Relaxed structures from a DFT study of HF adsorbed on Si-terminated tetragonal WSi2(112) precovered with 16.9 F per nm²

They can include metastable forms and reference structures, such as a clean host or a free molecule. Learned potentials proposed many of the starting structures, and made any amorphous part.

A slab (F22HSi60W24), relaxed in rev-vdW-DF2 with the first 48 atoms held:
107
Lattice="12.8777 0 0 -3.2607 9.6582 0 0 0 25" pbc="T T F"
Si 3.079 3.092 6
Si 9.518 3.092 6
Si -0.154 6.311 6
Si 6.285 6.311 6
Si 3.051 9.531 6
Si 9.49 9.531 6
Si 5.51 2.3 6.67
Si 11.949 2.3 6.67
Si 2.276 5.519 6.67
Si 8.715 5.519 6.67
Si -0.957 8.739 6.67
Si 5.482 8.739 6.67
W 1.479 1.485 7.322
W 7.918 1.485 7.322
W 4.685 4.705 7.322
W 11.124 4.705 7.322
W 1.451 7.924 7.322
W 7.89 7.924 7.322
Si 3.887 0.671 7.973
Si 10.326 0.671 7.973
Si 0.654 3.89 7.973
Si 7.093 3.89 7.973
Si 3.86 7.109 7.973
Si 10.299 7.109 7.973
Si 3.085 3.098 8.643
Si 9.524 3.098 8.643
Si -0.148 6.317 8.643
Si 6.29 6.317 8.643
Si 3.057 9.537 8.643
Si 9.496 9.537 8.643
W 5.493 2.283 9.294
W 11.932 2.283 9.294
W 2.26 5.503 9.294
W 8.699 5.503 9.294
W -0.973 8.722 9.294
W 5.465 8.722 9.294
Si 1.462 1.468 9.946
Si 7.901 1.468 9.946
Si 4.668 4.688 9.946
Si 11.107 4.688 9.946
Si 1.435 7.907 9.946
Si 7.874 7.907 9.946
Si 3.893 0.676 10.616
Si 10.332 0.676 10.616
Si 0.66 3.896 10.616
Si 7.099 3.896 10.616
Si 3.866 7.115 10.616
Si 10.304 7.115 10.616
W 9.505 3.077 11.232
W -0.163 6.297 11.238
W 6.263 6.303 11.217
W 3.037 9.52 11.233
W 9.468 9.51 11.236
W 3.069 3.079 11.251
Si 5.413 8.746 11.902
Si 8.726 5.433 12.043
Si -1.031 8.676 11.969
Si 11.883 2.249 12.068
Si 5.455 2.258 12.079
Si 2.24 5.468 12.051
Si 1.451 1.485 12.45
Si 7.913 1.51 12.476
Si 4.71 4.732 12.541
Si 11.161 4.71 12.51
Si 1.453 7.928 12.468
Si 7.869 7.873 12.583
W 3.857 0.642 13.246
W 10.287 0.648 13.218
W 10.318 7.128 13.217
W 3.863 7.204 13.157
W 0.72 3.896 13.265
W 7.146 3.925 13.26
Si 6.188 6.255 13.735
Si -0.63 5.826 14.37
Si 2.508 8.928 14.421
Si 2.424 2.267 14.453
Si 8.866 2.42 14.473
Si 5.686 8.599 14.508
Si 8.973 8.985 14.468
Si -0.845 8.595 14.622
F 3.018 6.284 14.991
F 0.405 7.114 14.972
F 0.359 0.54 15.062
Si 5.096 1.68 15.09
Si 11.33 1.899 15.072
F -0.254 2.956 15.058
F 5.93 3.128 15.057
F 10.288 3.395 15.102
Si 2.16 4.855 15.11
F 9.339 6.113 15.072
F 6.614 0.776 15.15
F 3.588 4.006 15.319
Si 8.03 5.145 15.419
F -1.114 5.398 15.847
F 8.478 8.419 15.899
F 8.491 1.965 15.974
F 2.07 2.094 16.012
F 2.219 8.488 15.951
F 6.968 6.133 16.15
F 5.482 8.543 16.112
F -1.041 8.749 16.204
F 4.734 1.645 16.629
F 11.277 1.574 16.619
F 1.585 4.961 16.579
F 8.552 4.4 16.723
F 4.379 6.171 17.437
H 4.814 6.998 17.369

A slab (F22HSi60W24), relaxed in rev-vdW-DF2 with the first 48 atoms held:
107
Lattice="12.8777 0 0 -3.2607 9.6582 0 0 0 25" pbc="T T F"
Si 3.079 3.092 6
Si 9.518 3.092 6
Si -0.154 6.311 6
Si 6.285 6.311 6
Si 3.051 9.531 6
Si 9.49 9.531 6
Si 5.51 2.3 6.67
Si 11.949 2.3 6.67
Si 2.276 5.519 6.67
Si 8.715 5.519 6.67
Si -0.957 8.739 6.67
Si 5.482 8.739 6.67
W 1.479 1.485 7.322
W 7.918 1.485 7.322
W 4.685 4.705 7.322
W 11.124 4.705 7.322
W 1.451 7.924 7.322
W 7.89 7.924 7.322
Si 3.887 0.671 7.973
Si 10.326 0.671 7.973
Si 0.654 3.89 7.973
Si 7.093 3.89 7.973
Si 3.86 7.109 7.973
Si 10.299 7.109 7.973
Si 3.085 3.098 8.643
Si 9.524 3.098 8.643
Si -0.148 6.317 8.643
Si 6.29 6.317 8.643
Si 3.057 9.537 8.643
Si 9.496 9.537 8.643
W 5.493 2.283 9.294
W 11.932 2.283 9.294
W 2.26 5.503 9.294
W 8.699 5.503 9.294
W -0.973 8.722 9.294
W 5.465 8.722 9.294
Si 1.462 1.468 9.946
Si 7.901 1.468 9.946
Si 4.668 4.688 9.946
Si 11.107 4.688 9.946
Si 1.435 7.907 9.946
Si 7.874 7.907 9.946
Si 3.893 0.676 10.616
Si 10.332 0.676 10.616
Si 0.66 3.896 10.616
Si 7.099 3.896 10.616
Si 3.866 7.115 10.616
Si 10.304 7.115 10.616
W 9.507 3.075 11.223
W -0.164 6.3 11.238
W 6.261 6.303 11.214
W 3.038 9.521 11.239
W 9.471 9.507 11.241
W 3.065 3.08 11.256
Si 5.41 8.754 11.902
Si 8.727 5.423 12.04
Si -1.029 8.679 11.963
Si 11.883 2.247 12.063
Si 5.465 2.255 12.075
Si 2.236 5.47 12.05
Si 1.445 1.484 12.462
Si 7.93 1.531 12.511
Si 4.707 4.73 12.537
Si 11.156 4.71 12.512
Si 1.452 7.928 12.47
Si 7.853 7.859 12.543
W 3.86 0.646 13.246
W 10.302 0.633 13.22
W 10.313 7.136 13.22
W 3.863 7.211 13.16
W 0.699 3.912 13.265
W 7.127 3.932 13.251
Si 6.174 6.25 13.733
Si 2.447 2.309 14.437
Si -0.652 5.833 14.386
Si 2.511 8.935 14.419
Si 8.984 2.481 14.47
Si 5.641 8.633 14.51
Si 8.905 8.877 14.455
Si -0.831 8.596 14.601
F 10.155 3.611 14.879
F -0.33 3 15.048
F 3.033 6.275 15.007
F 0.373 7.149 15.011
Si 5.109 1.679 15.091
Si 11.536 1.67 15.093
F 5.926 3.136 15.053
Si 2.13 4.874 15.096
F 9.319 6.129 15.077
F 6.626 0.792 15.162
F 0.136 0.645 15.252
F 3.547 3.962 15.263
Si 8.041 5.116 15.422
F 8.544 2.007 15.944
F -1.127 5.419 15.867
F 8.432 8.366 15.915
F 2.22 8.495 15.947
F 2.042 2.088 15.981
F 5.463 8.555 16.104
F 6.953 6.107 16.152
F -1.13 8.813 16.162
F 4.726 1.654 16.625
F 11.173 1.674 16.632
F 1.59 4.96 16.579
F 8.548 4.417 16.757
F 4.496 5.646 17.409
H 5.332 6.068 17.426

A slab (F22HSi60W24), relaxed in rev-vdW-DF2 with the first 48 atoms held:
107
Lattice="12.8777 0 0 -3.2607 9.6582 0 0 0 25" pbc="T T F"
Si 3.079 3.092 6
Si 9.518 3.092 6
Si -0.154 6.311 6
Si 6.285 6.311 6
Si 3.051 9.531 6
Si 9.49 9.531 6
Si 5.51 2.3 6.67
Si 11.949 2.3 6.67
Si 2.276 5.519 6.67
Si 8.715 5.519 6.67
Si -0.957 8.739 6.67
Si 5.482 8.739 6.67
W 1.479 1.485 7.322
W 7.918 1.485 7.322
W 4.685 4.705 7.322
W 11.124 4.705 7.322
W 1.451 7.924 7.322
W 7.89 7.924 7.322
Si 3.887 0.671 7.973
Si 10.326 0.671 7.973
Si 0.654 3.89 7.973
Si 7.093 3.89 7.973
Si 3.86 7.109 7.973
Si 10.299 7.109 7.973
Si 3.085 3.098 8.643
Si 9.524 3.098 8.643
Si -0.148 6.317 8.643
Si 6.29 6.317 8.643
Si 3.057 9.537 8.643
Si 9.496 9.537 8.643
W 5.493 2.283 9.294
W 11.932 2.283 9.294
W 2.26 5.503 9.294
W 8.699 5.503 9.294
W -0.973 8.722 9.294
W 5.465 8.722 9.294
Si 1.462 1.468 9.946
Si 7.901 1.468 9.946
Si 4.668 4.688 9.946
Si 11.107 4.688 9.946
Si 1.435 7.907 9.946
Si 7.874 7.907 9.946
Si 3.893 0.676 10.616
Si 10.332 0.676 10.616
Si 0.66 3.896 10.616
Si 7.099 3.896 10.616
Si 3.866 7.115 10.616
Si 10.304 7.115 10.616
W 9.508 3.074 11.225
W -0.164 6.3 11.239
W 6.26 6.304 11.216
W 3.039 9.52 11.24
W 9.47 9.506 11.242
W 3.064 3.079 11.258
Si 5.412 8.753 11.898
Si 8.728 5.423 12.039
Si 2.235 5.469 12.048
Si -1.029 8.678 11.962
Si 11.881 2.248 12.065
Si 5.465 2.254 12.072
Si 1.441 1.482 12.457
Si 7.929 1.531 12.511
Si 4.704 4.726 12.536
Si 11.157 4.71 12.514
Si 1.451 7.928 12.469
Si 7.853 7.858 12.543
W 3.859 0.647 13.245
W 10.3 0.632 13.223
W 7.128 3.931 13.247
W 10.314 7.135 13.22
W 3.864 7.214 13.163
W 0.704 3.909 13.268
Si 6.161 6.237 13.74
Si 2.432 2.294 14.434
Si -0.646 5.833 14.387
Si 2.508 8.946 14.413
Si 8.982 2.486 14.472
Si 5.625 8.645 14.502
Si 8.907 8.877 14.454
Si -0.831 8.594 14.602
F 10.156 3.611 14.888
F 5.926 3.143 15.049
F 3.006 6.291 14.991
F 0.374 7.154 15.013
Si 5.104 1.69 15.086
Si 11.535 1.671 15.095
F -0.33 3.002 15.053
Si 2.14 4.867 15.11
F 9.328 6.127 15.072
F 6.624 0.801 15.155
F 0.136 0.648 15.252
F 3.566 4.005 15.318
Si 8.038 5.124 15.411
F 8.541 2.011 15.945
F -1.125 5.421 15.867
F 8.434 8.368 15.915
F 2.228 8.505 15.945
F 2.046 2.092 15.986
F 6.937 6.128 16.082
F 5.444 8.568 16.108
F -1.131 8.816 16.161
F 4.727 1.66 16.622
F 11.172 1.671 16.635
F 1.574 4.972 16.582
F 8.522 4.433 16.756
F 4.369 6.207 17.435
H 4.785 7.044 17.368

A slab (F22HSi60W24), relaxed in rev-vdW-DF2 with the first 48 atoms held:
107
Lattice="12.8777 0 0 -3.2607 9.6582 0 0 0 25" pbc="T T F"
Si 3.079 3.092 6
Si 9.518 3.092 6
Si -0.154 6.311 6
Si 6.285 6.311 6
Si 3.051 9.531 6
Si 9.49 9.531 6
Si 5.51 2.3 6.67
Si 11.949 2.3 6.67
Si 2.276 5.519 6.67
Si 8.715 5.519 6.67
Si -0.957 8.739 6.67
Si 5.482 8.739 6.67
W 1.479 1.485 7.322
W 7.918 1.485 7.322
W 4.685 4.705 7.322
W 11.124 4.705 7.322
W 1.451 7.924 7.322
W 7.89 7.924 7.322
Si 3.887 0.671 7.973
Si 10.326 0.671 7.973
Si 0.654 3.89 7.973
Si 7.093 3.89 7.973
Si 3.86 7.109 7.973
Si 10.299 7.109 7.973
Si 3.085 3.098 8.643
Si 9.524 3.098 8.643
Si -0.148 6.317 8.643
Si 6.29 6.317 8.643
Si 3.057 9.537 8.643
Si 9.496 9.537 8.643
W 5.493 2.283 9.294
W 11.932 2.283 9.294
W 2.26 5.503 9.294
W 8.699 5.503 9.294
W -0.973 8.722 9.294
W 5.465 8.722 9.294
Si 1.462 1.468 9.946
Si 7.901 1.468 9.946
Si 4.668 4.688 9.946
Si 11.107 4.688 9.946
Si 1.435 7.907 9.946
Si 7.874 7.907 9.946
Si 3.893 0.676 10.616
Si 10.332 0.676 10.616
Si 0.66 3.896 10.616
Si 7.099 3.896 10.616
Si 3.866 7.115 10.616
Si 10.304 7.115 10.616
W 9.507 3.075 11.227
W -0.163 6.3 11.24
W 6.259 6.304 11.215
W 3.038 9.52 11.239
W 9.47 9.506 11.241
W 3.063 3.08 11.258
Si 5.411 8.753 11.899
Si 8.727 5.424 12.039
Si -1.029 8.677 11.963
Si 11.883 2.25 12.062
Si 5.462 2.254 12.073
Si 2.236 5.472 12.052
Si 1.441 1.481 12.456
Si 7.924 1.527 12.509
Si 4.703 4.729 12.537
Si 11.158 4.712 12.513
Si 1.453 7.93 12.472
Si 7.852 7.858 12.54
W 3.858 0.647 13.245
W 10.303 0.636 13.217
W 7.127 3.929 13.245
W 10.312 7.135 13.222
W 3.866 7.216 13.166
W 0.705 3.912 13.269
Si 6.165 6.244 13.737
Si 2.427 2.289 14.433
Si 8.998 2.504 14.44
Si -0.651 5.832 14.391
Si 2.507 8.944 14.425
Si 5.625 8.658 14.509
Si 8.897 8.87 14.456
Si -0.831 8.594 14.603
F 10.159 3.629 14.88
F 3.034 6.291 15.019
F 0.372 7.151 15.01
Si 5.099 1.688 15.095
Si 11.541 1.665 15.093
F -0.331 3 15.052
F 5.926 3.14 15.051
Si 2.147 4.87 15.104
F 9.303 6.128 15.082
F 6.617 0.803 15.172
F 0.128 0.643 15.266
F 3.571 4.01 15.327
Si 8.017 5.121 15.415
F 8.568 2.016 15.927
F -1.127 5.421 15.871
F 8.415 8.361 15.913
F 2.211 8.502 15.95
F 2.034 2.097 15.983
F 6.89 6.089 16.096
F 5.443 8.6 16.098
F -1.132 8.816 16.161
F 4.684 1.673 16.616
F 11.161 1.677 16.63
F 1.588 4.981 16.581
F 8.51 4.421 16.753
H 7.964 1.544 17.739
F 7.233 1.259 18.249

A slab (F22HSi60W24), relaxed in rev-vdW-DF2 with the first 48 atoms held:
107
Lattice="12.8777 0 0 -3.2607 9.6582 0 0 0 25" pbc="T T F"
Si 3.079 3.092 6
Si 9.518 3.092 6
Si -0.154 6.311 6
Si 6.285 6.311 6
Si 3.051 9.531 6
Si 9.49 9.531 6
Si 5.51 2.3 6.67
Si 11.949 2.3 6.67
Si 2.276 5.519 6.67
Si 8.715 5.519 6.67
Si -0.957 8.739 6.67
Si 5.482 8.739 6.67
W 1.479 1.485 7.322
W 7.918 1.485 7.322
W 4.685 4.705 7.322
W 11.124 4.705 7.322
W 1.451 7.924 7.322
W 7.89 7.924 7.322
Si 3.887 0.671 7.973
Si 10.326 0.671 7.973
Si 0.654 3.89 7.973
Si 7.093 3.89 7.973
Si 3.86 7.109 7.973
Si 10.299 7.109 7.973
Si 3.085 3.098 8.643
Si 9.524 3.098 8.643
Si -0.148 6.317 8.643
Si 6.29 6.317 8.643
Si 3.057 9.537 8.643
Si 9.496 9.537 8.643
W 5.493 2.283 9.294
W 11.932 2.283 9.294
W 2.26 5.503 9.294
W 8.699 5.503 9.294
W -0.973 8.722 9.294
W 5.465 8.722 9.294
Si 1.462 1.468 9.946
Si 7.901 1.468 9.946
Si 4.668 4.688 9.946
Si 11.107 4.688 9.946
Si 1.435 7.907 9.946
Si 7.874 7.907 9.946
Si 3.893 0.676 10.616
Si 10.332 0.676 10.616
Si 0.66 3.896 10.616
Si 7.099 3.896 10.616
Si 3.866 7.115 10.616
Si 10.304 7.115 10.616
W 9.508 3.075 11.223
W -0.164 6.3 11.243
W 6.26 6.304 11.214
W 3.038 9.52 11.239
W 9.47 9.506 11.24
W 3.063 3.08 11.257
Si 5.411 8.754 11.901
Si 8.726 5.425 12.038
Si -1.03 8.677 11.961
Si 11.881 2.249 12.063
Si 5.465 2.254 12.071
Si 2.239 5.471 12.051
Si 1.439 1.48 12.453
Si 7.93 1.531 12.512
Si 4.706 4.729 12.538
Si 11.154 4.707 12.514
Si 1.453 7.928 12.471
Si 7.852 7.861 12.543
W 3.859 0.646 13.243
W 10.301 0.636 13.219
W 7.126 3.931 13.243
W 10.314 7.134 13.224
W 3.867 7.214 13.164
W 0.707 3.91 13.27
Si 6.17 6.243 13.739
Si 2.425 2.283 14.431
Si -0.642 5.837 14.372
Si 2.508 8.942 14.419
Si 8.983 2.493 14.47
Si 5.628 8.655 14.512
Si 8.895 8.869 14.464
Si -0.833 8.601 14.598
F 10.156 3.619 14.885
F 5.925 3.141 15.045
F 3.034 6.292 15.019
F 0.376 7.143 15.011
Si 5.103 1.688 15.085
Si 11.533 1.665 15.1
F -0.329 2.995 15.05
Si 2.153 4.868 15.102
F 9.305 6.123 15.072
F 6.619 0.799 15.161
F 0.125 0.634 15.275
F 3.576 4.014 15.338
Si 8.016 5.123 15.422
F 8.542 2.01 15.94
F -1.111 5.413 15.872
F 8.389 8.354 15.907
F 2.212 8.504 15.947
F 2.042 2.093 15.984
F 6.881 6.087 16.094
F 5.432 8.588 16.098
F -1.107 8.83 16.158
F 4.72 1.666 16.62
F 11.163 1.686 16.637
F 1.585 4.984 16.578
F 8.51 4.417 16.753
H -2.016 6.169 17.427
F 10.239 6.723 17.857
